* Ca-Ti co-doped wurtzite GaN with 8.33% Ca and 8.33% Ti on the cation sites, (0001)-oriented film at 0% biaxial strain, single Ga40Ca4Ti4N48 special quasirandom structure: r2SCAN meta-GGA (remark: not checked against measurements) longitudinal acoustic velocity along c (open circuit) 7.52 km s⁻¹